BaSrPb2Sb2O (Imm2) by v2-sregTM -> directionally averaged hole effective mass (harmonic mean) 0.292 m_e
SrBaSi (No. 216) by r2SCAN (remark: doubtful) -> directionally averaged hole effective mass (harmonic mean) 0.669 m_e
CaAu2SiTe4 (No. 121) by PBEsol (remark: doubtful: the gap is so narrow that the bands may be inverted) -> directionally averaged hole effective mass (harmonic mean) 0.287 m_e
TaNS (No. 166) by r2SCAN+D3(BJ) -> directionally averaged hole effective mass (harmonic mean) 3.674 m_e
CsKSn2O3 (C2) by PBEsol+D3 -> directionally averaged hole effective mass (harmonic mean) 0.245 m_e
ZnHg2CdTe4 (No. 115) by r2SCAN -> directionally averaged hole effective mass (harmonic mean) 0.083 m_e
Cd3ZnTe4 (No. 25) by AM05 -> directionally averaged hole effective mass (harmonic mean) 0.172 m_e
Pb7S5Se2 (R-3m) by r2SCAN (remark: doubtful) -> directionally averaged hole effective mass (harmonic mean) 0.147 m_e
Ga2AlP2As (Imm2) by mBEEF -> directionally averaged hole effective mass (harmonic mean) 0.251 m_e
Sn2Zn2P3Sb (No. 5) by r2SCAN -> directionally averaged hole effective mass (harmonic mean) 0.134 m_e
Sc6InN7 (I4/mmm) by r2SCAN -> directionally averaged hole effective mass (harmonic mean) 0.387 m_e
Cu2SnCl6 (R-3) by rVV10 (remark: doubtful: the gap is so narrow that the bands may be inverted) -> directionally averaged hole effective mass (harmonic mean) 3.505 m_e
Al2BeSe4 (No. 82) by r2SCAN (remark: doubtful) -> directionally averaged hole effective mass (harmonic mean) 0.508 m_e
Rb2GeCl5Br (No. 107) by MVS (remark: doubtful) -> directionally averaged hole effective mass (harmonic mean) 1.583 m_e
LaMgNS (No. 123) by PBEsol (remark: doubtful: the gap is so narrow that the bands may be inverted) -> directionally averaged hole effective mass (harmonic mean) 0.474 m_e
Cu2ScLuO2Se2 (No. 99) by PBEsol (remark: doubtful) -> directionally averaged hole effective mass (harmonic mean) 0.475 m_e